Computed values

When an isolated sheet of LuH2Br in R-3m (number of layers: 1) is calculated with r2SCAN+D4+SOC, the cleaving energy is 0.2 J/m².